Calculated properties

formula  space group  system  theory  result  measured
trigonal PuCaNaBr6  P-31c  -  r2SCAN+rVV10  Pu spin moment magnitude (with SOC) 4.64 μB; net spin magnetisation including spin-orbit coupling 4.86 μB per formula unit  -
orthorhombic PdPt2Si  Cmcm  -  r2SCAN meta-GGA  DOS at the Fermi level (SOC included) 0.42 per eV per atom  -
tetragonal PdNiLaAs2  P4/nmm  -  r2SCAN meta-GGA  partial DOS of La 5d states at EF per eV and La atom 0.27; partial DOS of La 4f states at EF per eV and La atom 0.083; partial DOS of Ni 3d states at EF per eV and Ni atom 0.36; partial DOS of Pd 4d states at EF per eV and Pd atom 0.36; partial DOS of As 4s states at EF per eV and As atom 0.023; partial DOS of As 4p states at EF per eV and As atom 0.30  -
orthorhombic In3Co2Y3  Amm2  -  r2SCAN meta-GGA  average partial charge on yttrium by Bader partitioning 1.52 e; average partial charge on cobalt by Bader partitioning -1.15 e; average partial charge on indium by Bader partitioning -0.76 e  -
monoclinic Zn11AuCa  C2/m  -  r2SCAN meta-GGA  g(EF) 0.34 per eV per atom  -
tetragonal dinickel boride  I4/mcm  -  r2SCAN meta-GGA  plasma frequency 5.08 eV; Fermi-surface rms average of vF 3.85 ×10⁵ m/s; figure of merit ρ0λ 7.77 ×10⁻¹⁶ Ω m²; lowest free-carrier plasma energy 4.69 eV; largest intraband plasma frequency 5.79 eV; ρλ along the most favorable axis 5.82 ×10⁻¹⁶ Ω m²  -
orthorhombic Ga4NiHf  Cmcm  -  r2SCAN meta-GGA  interband ε2 averaged over 800–2500 nm 47  -
rhombohedral YTl2NaCl6  R-3  -  r2SCAN+rVV10  ΔHf -2.02 eV/atom  -
hexagonal Al4Ag6Sr  P-6m2  -  r2SCAN meta-GGA  minimum Ag–Al interatomic distance 2.60 Å; minimum Sr–Ag interatomic distance 3.42 Å  -
monoclinic CuY6Se3S2  C2/m  -  r2SCAN meta-GGA  elastic constant C44 61.6 GPa; elastic constant C55 59.3 GPa; elastic constant C66 48.6 GPa; elastic constant C15 -19.6 GPa; elastic constant C25 20.3 GPa; elastic constant C35 -2.0 GPa  -
2H-carborundum  P6_3mc  -  HSE06 hybrid DFT  calculated minimum direct band gap 5.06 eV; bandgap calculated with spin–orbit coupling (SOC) 3.16 eV  band gap = 3.2 eV (2H); SiC (cubic, F-43m): smallest direct gap = 6.0 eV (300 K)
tetragonal AlCd2AgS4  I-42m  -  r2SCAN meta-GGA  electron effective mass m* 0.22 mₑ  -
triclinic platinum digermanide  P-1  -  r2SCAN meta-GGA  g(EF) 0.27 per eV per atom  -
tetragonal In5Ir  I4/mcm  193Ir Mössbauer spectroscopy  r2SCAN meta-GGA  Ir Mössbauer isomer shift with respect to iridium metal -1.16 mm/s  -
monoclinic BiAg5Te6  C2/m  -  r2SCAN+rVV10  minimum Ag–Te interatomic distance 2.85 Å; minimum Bi–Te interatomic distance 3.07 Å  -
trigonal Zn2Au2ZrMg  P-3m1  -  r2SCAN meta-GGA  n(Zr 4d) per atom summed over filled states 3.5; EF-referenced center of mass of the occupied Zr 4d partial DOS -2.15 eV; n(Au 5d) per atom summed over filled states 9.7; EF-referenced center of mass of the occupied Au 5d partial DOS -5.08 eV; n(Zn 3d) per atom summed over filled states 10; EF-referenced center of mass of the occupied Zn 3d partial DOS -7.47 eV  -